First-principles data

LaGdCu2O2Te2 (P4mm) by r2SCAN meta-GGA -> nearest neighbours (Gd–O) 2.31 Å, nearest neighbours (La–O) 2.39 Å, nearest neighbours (Cu–Te) 2.64 Å
Ba2MnPt4Ga3 (P-4m2) by r2SCAN meta-GGA -> nearest neighbours (Pt–Ga) 2.56 Å, nearest neighbours (Mn–Pt) 2.62 Å, nearest neighbours (Ba–Pt) 3.42 Å
C8H4ClN2OTl (P2_1/c) by r2SCAN+rVV10 -> nearest neighbours (C–H) 1.08 Å, nearest neighbours (C–N) 1.16 Å, nearest neighbours (O–N) 1.32 Å, nearest neighbours (C–C) 1.38 Å, nearest neighbours (C–Cl) 1.74 Å, nearest neighbours (Tl–O) 2.59 Å
LaCu3O4 (Pm-3n) by r2SCAN+U -> nearest neighbours (Cu–O) 2.04 Å, nearest neighbours (La–O) 2.50 Å
Er2Ni2Pb (Cmmm) by r2SCAN meta-GGA -> nearest neighbours (Ni–Ni) 2.41 Å, nearest neighbours (Er–Ni) 2.81 Å, nearest neighbours (Ni–Pb) 2.82 Å
Hf4Ti2In3N3 (C2/c) by r2SCAN meta-GGA -> nearest neighbours (Ti–N) 2.15 Å, nearest neighbours (Hf–N) 2.22 Å, nearest neighbours (Hf–In) 3.04 Å
SrCa3Hf4O12 (Pm) by r2SCAN meta-GGA -> nearest neighbours (Hf–O) 2.07 Å, nearest neighbours (Ca–O) 2.34 Å, nearest neighbours (Sr–O) 2.46 Å
La2ScAs2 (P4/mbm) by r2SCAN+rVV10 -> nearest neighbours (Sc–As) 2.93 Å, nearest neighbours (La–As) 2.97 Å
CsRbSiO2S (C2/m) by r2SCAN+rVV10 -> nearest neighbours (Si–O) 1.59 Å, nearest neighbours (Si–S) 2.09 Å, nearest neighbours (Rb–O) 2.82 Å, nearest neighbours (Cs–O) 3.08 Å
MoCrNiIr (Pmmm) by r2SCAN meta-GGA -> nearest neighbours (Mo–Cr) 2.62 Å, nearest neighbours (Ni–Ir) 2.62 Å
GdSb3O9 (P21/m) by r2SCAN meta-GGA -> nearest neighbours (Sb–O) 1.88 Å, nearest neighbours (Gd–O) 2.35 Å
calcium chromite (Cmcm) by r2SCAN+U -> nearest neighbours (Cr–O) 1.94 Å, nearest neighbours (Ca–O) 2.24 Å
Ti4Cr2Al3C3 (C2/c) by r2SCAN meta-GGA -> nearest neighbours (Cr–C) 2.00 Å, nearest neighbours (Ti–C) 2.08 Å, nearest neighbours (Al–Al) 2.75 Å
ZrMnRh2 (Fm-3m) by r2SCAN meta-GGA -> nearest neighbours (Mn–Rh) 2.74 Å, nearest neighbours (Zr–Rh) 2.74 Å
Rh2SnSi (Pmmn) by r2SCAN meta-GGA -> nearest neighbours (Rh–Si) 2.37 Å, nearest neighbours (Rh–Sn) 2.76 Å
FeAl2SnO6 (P1) by r2SCAN+U -> nearest neighbours (Al–O) 1.85 Å, nearest neighbours (Fe–O) 2.02 Å, nearest neighbours (Sn–O) 2.02 Å
CaRh4Ga6 (P-6m2) by r2SCAN meta-GGA -> nearest neighbours (Rh–Ga) 2.53 Å, nearest neighbours (Ca–Ga) 3.10 Å
Ba2Sc2Ge2O (I4/mmm) by r2SCAN+rVV10 -> nearest neighbours (Sc–O) 2.22 Å, nearest neighbours (Sc–Ge) 2.91 Å, nearest neighbours (Ba–O) 2.95 Å
ZrV2Se4 (Cm) by r2SCAN meta-GGA -> nearest neighbours (V–Se) 2.58 Å, nearest neighbours (Zr–Se) 2.60 Å
C12H22CoN4O6 (P-1) by r2SCAN+rVV10 -> nearest neighbours (H–O) 0.98 Å, nearest neighbours (H–C) 1.08 Å, nearest neighbours (C–O) 1.25 Å, nearest neighbours (N–C) 1.33 Å, nearest neighbours (N–Co) 2.10 Å
Y5Ni19 (R-3m) by r2SCAN meta-GGA -> nearest neighbours (Ni–Ni) 2.40 Å, nearest neighbours (Y–Ni) 2.79 Å
Ti3PtGa2 (P4/mmm) by r2SCAN meta-GGA -> nearest neighbours (Ti–Pt) 2.77 Å, nearest neighbours (Ti–Ga) 2.80 Å
Na3HgAs (P2_1/m) by r2SCAN+rVV10 -> nearest neighbours (Na–As) 2.95 Å, nearest neighbours (Na–Hg) 2.98 Å
SrAu2Sn2 (P4/nmm) by r2SCAN meta-GGA -> nearest neighbours (Au–Sn) 2.68 Å, nearest neighbours (Sr–Sn) 3.57 Å
CdIn6Br8 (R-3) by r2SCAN+rVV10 -> nearest neighbours (Cd–Br) 2.77 Å, nearest neighbours (In–Br) 3.02 Å
MgFe3Cr8O16 (P-4m2) by r2SCAN+U -> nearest neighbours (Mg–O) 1.97 Å, nearest neighbours (Cr–O) 1.99 Å, nearest neighbours (Fe–O) 2.00 Å
CsCdGaF6 (Imma) by r2SCAN meta-GGA -> nearest neighbours (Ga–F) 1.88 Å, nearest neighbours (Cd–F) 2.18 Å, nearest neighbours (Cs–F) 3.07 Å
CaRh6Sb3As (P-6m2) by r2SCAN meta-GGA -> nearest neighbours (Rh–As) 2.54 Å, nearest neighbours (Rh–Sb) 2.58 Å, nearest neighbours (Ca–Sb) 3.14 Å
GaSnTe (R-3m) by r2SCAN+rVV10 -> nearest neighbours (Ga–Sn) 2.61 Å, nearest neighbours (Ga–Te) 2.74 Å
Hf6Fe5Rh (Immm) by r2SCAN meta-GGA -> nearest neighbours (Hf–Fe) 2.70 Å, nearest neighbours (Hf–Rh) 2.76 Å
CoIrPt6 (I4/mmm) by r2SCAN meta-GGA -> nearest neighbours (Co–Pt) 2.69 Å, nearest neighbours (Ir–Pt) 2.69 Å, nearest neighbours (Pt–Pt) 2.73 Å
thallium(I) chromate (Pnma) by r2SCAN meta-GGA -> nearest neighbours (Cr–O) 1.64 Å, nearest neighbours (Tl–O) 2.63 Å